{"compound": "Cs₂K₂TeO₅", "space_group": "No. 136", "method": "r2SCAN", "static dielectric constant κ": 9.0}
{"compound": "Bi₂Mg₄O₉", "space_group": "No. 165", "system": "for T = 600 K", "method": "r2SCAN", "cubic force at classical thermal amplitudes (% of harmonic)": 22, "percent of heat-carrying phonon scattering due to four-phonon processes": 5, "percent of lattice heat conduction due to interband phonon tunneling": 15}
{"compound": "TlAgThCl₆", "space_group": "No. 163", "method": "r2SCAN+rVV10", "remark": "has imaginary modes", "minimum phonon frequency (negative if imaginary) [cm-1]": -13, "maximum phonon wavenumber [cm-1]": 293}
{"compound": "ordered Ge₀.₅Si₀.₅", "space_group": "No. 164", "system": "for T = 600 K", "method": "r2SCAN", "ω at 50% κph accumulation [cm-1]": 69, "ω at 90% κph accumulation [cm-1]": 181}
{"compound": "RbCaSb", "space_group": "No. 129", "method": "r2SCAN+rVV10", "average on-site harmonic force constant for rubidium [N/m]": 19, "average on-site harmonic force constant for calcium [N/m]": 72, "average on-site harmonic force constant for antimony [N/m]": 67}
{"compound": "sodalite-type Cd₄Al₆O₁₂Te", "system": "hole transport", "method": "HSE06+SOC", "remark": "The holes are so heavy that they may hop rather than move in bands, which the calculation assumes", "S at carrier concentration 1e+18 cm⁻³ and T = 300 K [uV/K]": 795, "S at carrier concentration 1e+19 cm⁻³ and T = 300 K [uV/K]": 597, "S at carrier concentration 1e+20 cm⁻³ and T = 300 K [uV/K]": 398, "S at carrier concentration 1e+21 cm⁻³ and T = 300 K [uV/K]": 196}
{"compound": "NiTeO4", "space_group": "P21/c", "method": "r2SCAN+U", "calculated band gap Eg [eV]": 1.77}
{"compound": "CuS₂O₅", "space_group": "No. 15", "method": "r2SCAN+rVV10 and HSE06", "wavenumber of the most intense infrared band [cm-1]": 1035, "intensity of the strongest IR band [km/mol]": 2071, "IR intensity summed over all modes [km/mol]": 4117, "highest polar longitudinal optical phonon frequency [cm-1]": 1186}
{"compound": "CuAlTeSe", "space_group": "No. 9", "system": "hole transport", "method": "HSE06+SOC", "maximum S²σ/τ at 300 K [×10¹⁰ W/(m K² s)]": 8.0, "maximum S²σ/τ at 600 K [×10¹⁰ W/(m K² s)]": 28, "maximum S²σ/τ at 900 K [×10¹⁰ W/(m K² s)]": 48}
{"compound": "Gd₃MnGaS₇", "space_group": "No. 173", "method": "r2SCAN and HSE06", "clamped-ion dielectric permittivity ε(∞)": 6.55, "ionic contribution to the dielectric constant": 10.1, "optical index n": 2.56, "optical birefringence": 0.040, "normal-incidence reflectance below the band gap": 0.192, "electronic part of the polarisability (αel) [Å³ per formula unit]": 39.5}
{"compound": "Ba2Zn2Bi2O", "space_group": "P63/mmc", "method": "r2SCAN+rVV10", "E_hull [meV per atom]": 0.0, "atomisation energy per atom [eV atom⁻¹]": 3.49, "theoretical density [g/cm3]": 7.29, "E_form (SOC) [eV atom⁻¹]": -1.221}
{"compound": "CaMnF₆", "space_group": "No. 148", "method": "HSE06", "clamped-ion dielectric permittivity ε(∞)": 2.29, "optical index n": 1.51, "optical birefringence": 0.014, "normal-incidence reflectance below the band gap": 0.042, "electronic part of the polarisability (αel) [Å³ per formula unit]": 7.97}